Li2Ba2BeSi5O14 (space group P2_1) / r2SCAN meta-GGA / net magnetization 0.0 μ_B/atom
RbLu2F7 (space group C2/m) / r²SCAN+rVV10 / formation energy -4.1 eV atom⁻¹
Rb2MgSnS4 (space group C2) / r²SCAN+rVV10 / volumetric mass density 3.02 g/cm3 / energy above the convex hull of competing phases 47 meV per atom / cohesive energy (E_coh) 3.62 eV atom⁻¹
RbBa2Cr2F11 (space group I4/mmm) / r²SCAN+U / volumetric mass density 4.17 g/cm3
Ca2LaRuO6 (space group Cmc21) / r2SCAN meta-GGA (remark: the magnetic order is undecided) / net magnetization 0.1 μ_B/atom
ZnCoFe4O8 (space group F-43m) / r²SCAN+U / formation energy -1.6 eV atom⁻¹
PbBrF (lead bromofluoride) (space group P4/nmm) / an optimally tuned hybrid (PBE-based) / optimally tuned short-range exact-exchange fraction 35.5 % / spread of the WF selected for tuning 2.72 Å²
MgIO4(IO3) (space group C2) / r2SCAN meta-GGA / computed E_gap 1.6 eV
AgBiOS (space group P4/nmm) / r2SCAN meta-GGA / net magnetization 0.0 μ_B/atom
Na6BiH2Br (space group Fm-3m) / r²SCAN+rVV10 / average volume per atom 21 A^3/atom
Ir5Pt4Pb (space group P4/mmm) / GGA-PBE / volumetric mass density 20.42 g/cm3 / energy above the convex hull of competing phases 71 meV per atom / cohesive energy (E_coh) 6.15 eV atom⁻¹ / density of states at the Fermi level 0.82 per eV per atom
La2YNi3Sn3 (space group C2/m) / r2SCAN meta-GGA / volumetric mass density 7.37 g/cm3 / energy above the convex hull of competing phases 48 meV per atom / cohesive energy (E_coh) 4.59 eV atom⁻¹ / density of states at the Fermi level 0.67 per eV per atom